Formula  System  Theory  Remark  log10 of the upper-bound first-order rate constant (s⁻¹) in the high-pressure limit at 200 °C  log10 of the upper-bound first-order rate constant (s⁻¹) in the high-pressure limit at 300 °C  log10 of the upper-bound first-order rate constant (s⁻¹) in the high-pressure limit at 400 °C
the gas-phase reaction ReBr3 → ReBr2 + Br  -  a collision-limit estimate on CCSD(T)//PBE0-D3(BJ)  not checked against measurements  -12.3  -7.5  -4.1
the gas-phase reaction W(vinyl)Cl5 → WCl5 + vinyl  -  a collision-limit estimate on ωB97M-V//PBE0-D3(BJ)  not checked against measurements; spin-orbit coupling is treated only roughly  6.1  8.3  9.8
gas-phase reaction Ir(MeCp)(cod) → Ir(cod) + MeCp  cod: 1,5-cyclooctadiene  a collision-limit estimate on ωB97M(2)//PBE0-D3(BJ)  not checked against measurements; far from the other functionals  -35.4  -25.5  -18.6
gas-phase reaction TiCl2(NMe2)2 → TiCl(NMe2)2 + Cl  -  a collision-limit estimate on ωB97M(2)//PBE0-D3(BJ)  not checked against measurements  -32.5  -23.9  -17.9